Computed values

MoIrCuAl5 in P3m1 / PET-OMat-S (machine-learned potential) / lowest optical phonon at the zone centre (negative if imaginary) 79.50 cm⁻¹
BeCd₃TeS₃ in Amm2 / PBEsol / lowest optical phonon at the zone centre (negative if imaginary) 41.30 cm⁻¹ / onset of strong absorption (10 per μm) 2.762 eV / reflectance at 589 nm 24.04 % / refractive index at 589 nm 2.906 / extinction coefficient at 589 nm 0.214 / refractive index at 193 nm 2.000
FePt₂Co in Pmmm / rVV10 / lowest optical phonon at the zone centre (negative if imaginary) 76.73 cm⁻¹
MgCdO2 in Pmmn / SevenNet-l3i5 (machine-learned potential) / lowest optical phonon at the zone centre (negative if imaginary) 85.59 cm⁻¹
Mn₄Fe₃Ni in I4/mmm / PBEsol / lowest optical phonon at the zone centre (negative if imaginary) 189.4 cm⁻¹
IrAsO4 in C2/c / MACE-MPA-0 (machine-learned potential) / lowest optical phonon at the zone centre (negative if imaginary) 28.08 cm⁻¹
WGa₈ in I4/mmm / PBEsol / lowest optical phonon at the zone centre (negative if imaginary) -46.08 cm⁻¹
Co2Rh3Al4 in Pmmm / PET-OMat-S (machine-learned potential) / lowest optical phonon at the zone centre (negative if imaginary) -57.20 cm⁻¹
KrF3 in P21/c, at 1 GPa / rVV10 / lowest optical phonon at the zone centre (negative if imaginary) 37.85 cm⁻¹
AgPtIn3 in P2/m / PET-OMat-S (machine-learned potential) / lowest optical phonon at the zone centre (negative if imaginary) 29.42 cm⁻¹
MgCo₂Pb in P4/mmm / LDA / lowest optical phonon at the zone centre (negative if imaginary) 114.1 cm⁻¹
Pt4Rh in I4/m / SevenNet-l3i5 (machine-learned potential) / lowest optical phonon at the zone centre (negative if imaginary) 81.11 cm⁻¹
Ag3LaAs2 in P-3m1 / PBEsol / lowest optical phonon at the zone centre (negative if imaginary) 75.89 cm⁻¹ / reflectance at 589 nm 52.70 % / refractive index at 589 nm 3.678 / extinction coefficient at 589 nm 3.036 / refractive index at 193 nm 1.529 / extinction coefficient at 193 nm 1.989
lithium hexafluorotantalate in P4₂/mcm / HSE06 / lowest optical phonon at the zone centre (negative if imaginary) -158.9 cm⁻¹
InB₃N₄ in Cm / PET-OMat-S (machine-learned potential) / lowest optical phonon at the zone centre (negative if imaginary) 162.3 cm⁻¹
SnGeO₃ in Cmcm / MACE-MPA-0 (machine-learned potential) / lowest optical phonon at the zone centre (negative if imaginary) 70.86 cm⁻¹